Q: What does PBEsol give for randomly distributed substitutional Co on Ti sites in titanium disilicide (TiSi2) (Fddd) (9% of Ti sites, equivalent to 2.9 per 100 total lattice sites)?
A: The typical distance from Co to the nearest Co is 4.35 Å, the typical distance from Co to the nearest Ti is 3.13 Å, the typical distance from Co to the nearest Si is 2.42 Å, the typical distance from Ti to the nearest Ti is 3.14 Å, the typical distance from Ti to the nearest Si is 2.52 Å and the typical distance from Si to the nearest Si is 2.50 Å.

Task: estimate the ωB97M-V/SMD//B3LYP-D4 result for H2SO5-mediated oxidation of the SiGe model compound Si(GeH3)3–H at the Si–H bond in water (microsolvated by 3 additional waters, 1 M etchant with its components preassociated, oxidation in a single step) (remark: this method missed its lab check; probably too high, as this functional overestimates saddles with a long O-O bond).
Answer: electronic energy of the transition state relative to the separated reactants (Si-O forms, H-O forms, Si-H breaks, O-O breaks and 2 H transfers) 87.5 kJ/mol

Task: estimate the r2SCAN result for a Ga atom (bonded to 5 O; 3.90 Å from the defect) at an O vacancy (charge +2; the missing O was bonded to 1 In and 3 Ga; nearest metals In at 2.0 Å, Ga at 2.3 Å, Ga at 2.3 Å, Ga at 2.6 Å and Ga at 3.4 Å) in amorphous oxide with a metal composition of In:Ga:Zn = 1:2:1 (remark: not checked against measurements; a learned potential made the glass; includes a lasting rearrangement of the glass; without the cell's charged background, about 0.2 eV higher per unit of positive charge; with the core hole its sign may differ).
Answer: initial-state Ga 1s binding-energy shift (relative to its element's mean in the defect-free film) 0.19 eV and initial-state Ga 1s binding-energy shift (relative to the same atom without the defect) 0.27 eV

Q: What does rev-vdW-DF2 give for 5-layer MoS2 with AbA BcB AbA CaC AbA stacking (site order: bottom to top, uppercase = anion) (remark: not checked against measurements; this method probably binds layers somewhat too strongly)?
A: The interlayer binding energy (per interface) is 22.66 meV/Å².

Q: What does optB86b-vdW give for a bilayer of HfSSe (S-Hf-Se from the bottom) in AbC BaC stacking (site order: bottom to top, uppercase = anion) (remark: not checked against measurements)?
A: The valence band maximum relative to the vacuum above is -5.859 eV and the conduction band minimum relative to the vacuum above is -5.221 eV.

Task: estimate the r2SCAN result for dissolved Zn in Mo3Si (Pm-3n) (rich limits set by the pure elements or spontaneous vacancies, ignoring other compounds) (remark: this method missed its lab check; this route is in doubt).
Answer: equilibrium activation energy of diffusion by Mo vacancies, from its most stable site (Mo-rich) 6.22 eV and equilibrium activation energy of diffusion by Mo vacancies, from its most stable site (Si-rich) 4.02 eV

Q: What does ωB97M-V/C-PCM//B3LYP-D4 with no outer waters and a literature proton hydration energy give for the ionization of [Ce(C6H6O7)(H2O)5]²⁺ in water to H⁺ and the conjugate base [Ce(C6H5O7)(H2O)5]⁺ (ligand, in any protonation state: citrate) (remark: the same calculation in ωB97M-V/SMD missed its lab check)?
A: The pKa at 25 °C is -4.6.

Q: What does r²SCAN+rVV10 give for Be/Ti co-substituted wurtzite AlN with cation-site fractions of 8.33% Be and 8.33% Ti (zero stress, one Al40Be4Ti4N48 SQS supercell, coherent switching path through the planar layered-hexagonal structure) (remark: this method missed its lab check; real films switch at far lower fields)?
A: The intrinsic coercive field from the path's steepest slope (forward) is 21.2 MV/cm and the intrinsic coercive field from the path's steepest slope (backward) is 21.1 MV/cm.

Q: What does LAK on r²SCAN geometries give for a Zn atom (bonded to 4 O; 2.69 Å from the defect) at an O vacancy holding one H (charge -1; as H on metal; the missing O was bonded to 2 In and 2 Zn; nearest metals In at 1.7 Å, In at 2.1 Å, Zn at 2.3 Å, Zn at 2.3 Å and In at 3.2 Å) in amorphous oxide with a metal composition of In:Ga:Zn = 4:2:3 (remark: such values missed their lab check; a learned potential made the glass; metals trap two of the electrons, and in HSE06 such forms are almost never as stable as charge +1)?
A: The quadrupole coupling C_Q of ⁶⁷Zn is 26.6 MHz.

Task: estimate the r2SCAN result for a Si dangling bond (backed by three Si, a centre of the Pb family) with added H near the interface of HfO2/SiO2/Si(110) (d = 0.9 Å into Si, interface 1: upper Si(110)/SiO2) (remark: one site in one model; a lower structure may be missing; the same calculation in HSE06 missed its lab check).
Answer: binding energy (positive if bound) relative to a free H atom (charge 0 before and after) 3.01 eV, binding energy (positive if bound) relative to a free H atom (Fermi level at the VBM of Si) 2.93 eV, binding energy (positive if bound) relative to a free H atom (Fermi level at mid-gap of Si) 3.01 eV and binding energy (positive if bound) relative to a free H atom (Fermi level at the CBM of Si) 3.01 eV

Task: estimate the ωB97M-V/SMD//B3LYP-D4 result for the aqueous cleavage of the Cd-Se bond of Cd(OH)(H2O)2-SeH (a cluster model of CdSe) by OH⁻ (3 further explicit waters, etchant at 1 mol/L, hydrolysis) (remark: this method missed its lab check; the metal has fewer neighbors than in many solids, so may react far more easily than its film; the metal may hold too few waters; ωB97M-V's barriers on metals are below measured ones).
Answer: Gibbs energy barrier at 25 °C (largest rise from the reactants or any minimum reached first) 57.8 kJ/mol and log10 of the Eyring rate per bond in s⁻¹ (25 °C, 1 mol/L of etchant) 2.7

Q: What does r²SCAN molecular dynamics give for one impact of a neutral 25 eV Cl atom on clean m-HfO2(-111) (normal incidence, aimed 0.1 Å from the highest Hf atom, on a line passing 1.69 Å from O at the top and 0.10 Å from Hf 0.9 Å below the top, slab at 0 K) (remark: the total energy wasn't well conserved; one trajectory, not a mean)?
A: The kinetic energy of the atoms that stay (at the run's end, after 539 fs) is 4.26 eV, the gain in potential energy (at the run's end, after 539 fs) is 4.72 eV and the energy carried off by the damping that stands for the surrounding solid (at the run's end, after 539 fs) is 6.51 eV.

Task: estimate the LAK on r²SCAN geometries result for an O atom (bonded to 2 In and 1 Ga; 2.87 Å from the defect) at an O vacancy with one H 2.8 Å away (charge -1; as H on metal; the missing O was bonded to 4 In; the metals nearest to the vacant site are In at 1.7 Å, In at 2.0 Å, In at 2.2 Å, In at 2.4 Å and Ga at 3.4 Å) in amorphous oxide with a metal composition of In:Ga:Zn = 3:2:1 (remark: such values missed their lab check; a learned potential made the glass; it may ionize in a larger cell; metals trap two of the electrons, and in HSE06 such forms are almost never as stable as charge +1).
Answer: quadrupole coupling C_Q of ¹⁷O 5.47 MHz

Q: What does LAK on r²SCAN geometries give for an O atom (bonded to 2 In and 1 Ga; 3.24 Å from the defect) at two interstitial H from a split H2 (charge 0; as one H on metal and a hydroxyl; the metals nearest to either H are In at 1.8 Å, Ga at 2.6 Å, In at 2.7 Å, In at 2.7 Å and In at 2.8 Å) in In-Ga-O in the amorphous phase (In:Ga at. ratio 2:1) (remark: such values missed their lab check; a learned potential made the glass)?
A: The quadrupole coupling C_Q of ¹⁷O is 4.01 MHz.

Q: What does HSE06 give for a Ga vacancy complexed with a Ca dopant on a Ga site in beta-gallium oxide (charge -1, spin 1/2, on the Ga site with 4 O at a mean 1.84 Å and the Ga site with 6 O at a mean 2.00 Å, about C1 symmetry, nucleus: Ga with 6 O at 1.93 to 2.18 Å, 2.18 Å from the atom with the most spin)?
A: The quadrupole coupling eQVzz/h of ⁶⁹Ga is 22.4 MHz, the field-gradient asymmetry η is 0.56, the net spin on the atom (in its Voronoi cell) is 0.002 electrons, the net s spin on the atom (in its PAW sphere) is -0.001 electrons and the net d spin on the atom (in its PAW sphere) is 0.002 electrons.

Q: What does optB88-vdW//rev-vdW-DF2 give for adsorbed SiH2CH3 on the silicon-terminated (10-12) surface of TaSi2 already bearing 7.9 CH3 per square nanometer (surface cell area 1.53 nm²) (remark: the same calculation in rev-vdW-DF2 missed its lab check on clean surfaces; the surface itself rearranges; the layer rearranges into a higher form than its reference, and a lower one may exist; an adsorbed state may be short-lived; the layer has a lower arrangement that the search missed)?
A: The formation energy (against CH4(g), SiH4(g) and H2(g)) is 0.33 eV and the change in adsorption energy from the clean surface (positive if weaker) is 0.95 eV.

Q: What does r²SCAN+rVV10 give for Au/1T-ZrS2 monolayer (single adatom) (remark: may depend on the cell and k-mesh)?
A: The distance to the nearest S atom (at the easiest hop's saddle) is 2.27 Å, the height above the clean surface's outermost atom (at the easiest hop's saddle) is 0.74 Å, the Bader charge (at the easiest hop's saddle) is 0.12 e and the magnitude of its Hirshfeld spin moment (at the easiest hop's saddle) is 0.00 μB.

Q: What does RPBE on r²SCAN geometries give for vacancy-mediated migration of Re in tantalum diboride (TaB2) (P6/mmm) (Ta-site substitutional–vacancy pair, vacancy also on the Ta site) (remark: not checked against measurements; activation energies built on it missed their lab check)?
A: The migration barrier (within the (001) plane) is 4.73 eV, the upper bound on the migration barrier (in all three dimensions) is 7.24 eV and the top of the highest hop in which the guest moves (above the lowest guest-vacancy pair) is 3.78 eV.

Task: estimate the PBEsol ΔSCF on r²SCAN+rVV10 geometries result for an N atom (bonded to 2 C and Si, and to Zr of the surface) of intact adsorbed SiH2(NEt2)2 on monoclinic ZrO2(-111) hydroxylated to 4.5 bridged OH groups/nm² (adsorbate coverage of 0.75 per nm²) (remark: not checked against measurements; a bond of the surface opens).
Answer: core-level N 1s binding-energy shift (relative to N bonded to 2 C and Si in gaseous SiH2(NEt2)2) -0.47 eV

Q: What does r2SCAN give for an O atom (bonded to 2 Ga and 2 Zn; to 1 Ga and 2 Zn without the defect; 2.93 Å from the defect) at an O vacancy (charge 0; the missing O was bonded to 3 Ga; nearest metals Ga at 1.6 Å, Ga at 1.7 Å, Ga at 2.4 Å, Zn at 3.0 Å and Zn at 3.4 Å) in Ga-Zn-O in the amorphous phase (Ga:Zn at. ratio 1:1) (remark: such values missed their lab check; a learned potential made the glass)?
A: The quadrupole coupling C_Q of ¹⁷O is -2.04 MHz and the field-gradient asymmetry η is 0.71.

Task: estimate the binary-encounter-Bethe (BEB) theory on G0W0 levels//ωB97X-D3(BJ) result for gaseous AlHMe (name: hydrido(methyl)aluminium) (remark: not checked against measurements).
Answer: total electron-impact ionization cross section at 8 eV 0.0638 Å², total electron-impact ionization cross section at 10 eV 0.482 Å², total electron-impact ionization cross section at 12 eV 1.02 Å², total electron-impact ionization cross section at 15 eV 2.08 Å², total electron-impact ionization cross section at 20 eV 4.02 Å² and total electron-impact ionization cross section at 30 eV 6.24 Å²

Task: estimate the r²SCAN+rVV10 result for the reaction SiHCl2* → SiHCl* + Cl* (decomposition of an adsorbed fragment; the group's Cl moves to a surface Si atom that is bonded to its site, and its Si atom bonds to a surface Si atom that is bonded to its site) at neighbouring atoms of two dimers in one row (Si-SiHCl2 and Si-H) on otherwise clean Si(001)-2×1 (2.36 nm² cell) (remark: not checked against measurements; the reference surface isn't in its lowest form; the reference surface relaxed to a lower form).
Answer: reaction energy 0.07 eV and reaction energy (to the product, at the best site found) -0.81 eV

Q: What does r²SCAN+rVV10 give for a lone palladium adatom on monolayer MoSe2 (remark: this method missed its lab check on metal adatoms)?
A: The adsorption energy from the free atom (negative if bound) is -2.479 eV.

Q: What does r2SCAN give for a Ga dopant on a Si site complexed with a Cl dopant on a C site in 4H-silicon carbide (P6_3mc) (4H polytype, charge -1, C1 but nearly Cs symmetry, atom: the defect's Cl, with 3 Si and 1 Ga as neighbours)?
A: The single-atom (Einstein) wavenumber (stiffest axis, with all other atoms held) is 325 cm-1, the single-atom (Einstein) wavenumber (middle axis, with all other atoms held) is 291 cm-1 and the single-atom (Einstein) wavenumber (softest axis, with all other atoms held) is 239 cm-1.

Task: estimate the transition-state theory with Eckart tunneling on ωB97M-V//ωB97X-D3(BJ) result for the gas-phase silylation Rh(acac)(cod) + SiHCl3 → Rh(SiCl3)(cod) + Hacac (Hacac: acetylacetone (enol), acac: acetylacetonate, cod: 1,5-cyclooctadiene) (remark: not checked against measurements).
Answer: log10 of the reaction probability per collision (100 °C, high-pressure limit) -14.5, log10 of the reaction probability per collision (200 °C, high-pressure limit) -12.6, log10 of the reaction probability per collision (300 °C, high-pressure limit) -11.3 and log10 of the reaction probability per collision (400 °C, high-pressure limit) -10.4

Task: estimate the r²SCAN with a full core hole result for an O atom (neighbours Ga at 1.81 Å (which has 4 O), Ga at 1.89 Å (5 O), Ga at 2.03 Å (5 O); 2.26 Å from the defect) at an O vacancy (charge +2; the missing O was bonded to 3 Ga; nearest metals Ga at 2.2 Å, Ga at 2.5 Å, Ga at 2.6 Å, Ga at 3.1 Å and Zn at 3.1 Å) in Ga-Zn-O in the amorphous phase (Ga:Zn at. ratio 5:1) (1 eV broadening, energies calibrated against the measured ZnO peak) (remark: such values missed their lab check; a learned potential made the glass).
Answer: onset of the O K-edge absorption (where the cross-section reaches 0.25 Mb) 532.39 eV, centroid of the O K-edge absorption (over 528 to 548 eV) 539.19 eV, peak energy of the O K-edge absorption (1st of 2 peaks) 534.3 eV and peak energy of the O K-edge absorption (2nd of 2 peaks) 540.5 eV

Q: What does RPBE + harmonic transition-state theory on rescaled rev-vdW-DF2 geometries and vibrations give for B out-diffusion at the stepped Rh(211) surface (1.4 B nm⁻², initial state: lowest-energy site 2.15–4.3 Å deep, final state: lowest-energy site ≤ 2.15 Å deep) (remark: not checked against measurements)?
A: The log10 of the rate constant in s⁻¹ (200 °C) is -5.7, the log10 of the rate constant in s⁻¹ (300 °C) is -2.4 and the log10 of the rate constant in s⁻¹ (400 °C) is -0.1.

Q: What does PBEsol give for Cl on Pt's site in PtAl2 (Fm-3m) (remark: not checked against measurements)?
A: The formation energy relative to that of Cl's most stable site (extreme Pt-rich limit, where a native defect costs no energy) is 0.05 eV.

Q: What does r²SCAN+rVV10 give for the reaction Si-O + CH3OH → Si-OCH3 + H-O of one molecule with one Si-O bond in amorphous silicon oxycarbide with 9% C and no H (modelled as Si42C10O64) (at one 1.67 Å bond picked for a low transition state, with the attacked Si bonded to 4 O, and the leaving O to 2 Si at an angle of 158° to the bond) (remark: barely checked against measurements; the glass is a bond-switching model; other bonds change too; probably about 0.2 eV too low, to judge by coupled cluster on molecules; includes the molecule's move from another atom, where it may react more easily)?
A: The activation barrier (from the molecule's lowest state beside the bond) is 0.66 eV.

Task: estimate the r2SCAN result for an O atom (bonded to 4 In; 3.79 Å from the defect) at an O vacancy (charge 0; the missing O was bonded to 4 In; nearest metals In at 1.9 Å, In at 2.3 Å, In at 2.5 Å, In at 2.7 Å and Zn at 3.1 Å) in In-Zn-O in the amorphous phase (In:Zn at. ratio 5:1) (remark: not checked against measurements; a learned potential made the glass; it may ionize in a larger cell; with the core hole its sign may differ).
Answer: initial-state O 1s binding-energy shift (relative to its element's mean in the defect-free film) -0.07 eV and initial-state O 1s binding-energy shift (relative to the same atom without the defect) -0.04 eV

Q: What does RPBE//rev-vdW-DF2 give for the reaction Ru(cymene)(chd)* + O* → Ru(cyclo[CH2CHCHCHCHCH])(cymene)* + OH* on Ru(0001) precovered with 7.5 O per nm² (1.59 nm² cell, chd: 1,3-cyclohexadiene, cymene: p-cymene) (remark: includes a transfer of charge that depends on the cell, and is probably overstated)?
A: The activation barrier from the separately adsorbed reactants is 1.12 eV.

Task: estimate the r2SCAN result for interstitial O near the a-Al2O3/a-InGaZn4O7 interface (distance to interface 1 = 0.1 Å, in a-Al2O3, CN(O) = 2 at q = +2, CN(Al) = 2 and CN(Zn) = 3 at q = -2) (remark: one site in one model; one charge is only metastable; the glass itself may hold the carrier; its depth differs with its charge; the same calculation in HSE06 missed its lab check).
Answer: transition level above valence band of amorphous InGaZn4O7 (+2/+1) -0.33 eV